Computed values

Calculations on AuAgPdSn (space group Ama2) with PET-OMAD-S (machine-learned potential) yield a bulk modulus B of 124 GPa. With GFN1-xTB (tight binding), we obtain for Ir7Ta (space group Fm-3m) a bulk modulus B of 236 GPa. With PET-OMAD-S (machine-learned potential), we obtain for Cd2AgCu3Si2S8 (space group C2) a bulk modulus B of 78 GPa. With MACE-MPA-0 (machine-learned potential), we obtain for La2TaN3O (space group Immm) a bulk modulus B of 176 GPa. With r2SCAN, we obtain for Cs4Au2PSb (space group Amm2) a bulk modulus B of 17 GPa. Calculations on AlV2B2 (space group Cmmm) with MACE-MPA-0 (machine-learned potential) yield a bulk modulus B of 249 GPa. Calculations on Gd2Si2O7 (gadolinium disilicate) (space group C2/m) with SevenNet-l3i5+D3(BJ) (machine-learned potential) yield a bulk modulus B of 134 GPa. Calculations on PtPd2V3 (space group P4/mmm) with HSE06 yield a bulk modulus B of 238 GPa. Calculations on Ni3Y2 (space group Cmce) with PBEsol yield a bulk modulus B of 110 GPa. With SevenNet-l3i5 (machine-learned potential), we obtain for perovskite-type Mn4C a bulk modulus B of 88 GPa. Calculations on BiSnIn (space group I4mm) with PBEsol yield a bulk modulus B of 49 GPa. Calculations on Fe4YBaP4 (space group P4/mmm) (3 GPa) with PBEsol yield a bulk modulus B of 136 GPa. Calculations on Au2Ta (space group P6/mmm) with r2SCAN yield a bulk modulus B of 207 GPa. With SevenNet-0 (machine-learned potential), we obtain for TlBiSTe (space group R3m) (on the lattice of KBiSTe) a bulk modulus B of 24 GPa. With PET-OMat-S (machine-learned potential), we obtain for Sc4SnAsTe2 (space group P2/m) (on the lattice of Sc4GeAsTe2) a bulk modulus B of 79 GPa. With PET-MAD-S 1.6 (machine-learned potential), we obtain for NbZn2In (space group P4/mmm) a bulk modulus B of 109 GPa.